formula	space group	theory	mean electronic relative permittivity	long-wavelength refractive index (mean over directions)
Li3Y2ScS3Te3	P31m	r2SCAN	5.980	2.445